PbHg4S5 (Imm2, orthorhombic) by GW (G0W0 from r2SCAN) -> calculated lowest direct band-gap energy E_dir 1.507 eV
HfAg5 (P4/mmm, tetragonal), (001) in-plane biaxial strain of +1% by r2SCAN -> average DOS within approximately ±0.2 eV of the Fermi level 0.543 states/eV per atom, direction-averaged in-plane stress σip (positive for tension) 0.754 GPa
NbMo2Cu (P4/mmm) by MACE-MPA-0 (machine-learned potential) -> elastic constant C11 235.2 GPa, elastic constant C12 247.3 GPa, elastic constant C13 195.3 GPa, elastic constant C33 212.2 GPa, elastic constant C44 55.40 GPa
ZrTiRu (I4mm, tetragonal) by PET-OMat-S (machine-learned potential) -> G_VRH 60.90 GPa, Young's modulus (Voigt–Reuss–Hill average) 160.4 GPa, elastic constant C11 265.0 GPa, elastic constant C12 86.11 GPa, elastic constant C13 101.5 GPa, elastic constant C33 208.0 GPa
NaSr2LaS4 (P2/m, monoclinic) by HSE06 -> frequency of the lowest Γ-point optical mode (negative values denote imaginary frequencies) 76.14 1/cm
Mg2LaY3 (P4/mmm, tetragonal) by r2SCAN -> cell volume per atom 30.4 Å³ per atom
Li2LuYSe4 (P2/m), on the lattice of Li2LaYSe4 by PBEsol -> frequency of the lowest Γ-point optical mode (negative values denote imaginary frequencies) 56.21 1/cm, average ε∞ 6.838, long-wavelength index of refraction (isotropic average) 2.615
ordered Mg0.125Cd0.875S0.125Se0.875 (P3m1, trigonal), (0001) biaxial strain, ε∥ = -1.5%, ε⊥ = 0 by PBEsol -> frequency of the lowest Γ-point optical mode (negative values denote imaginary frequencies) 16.16 1/cm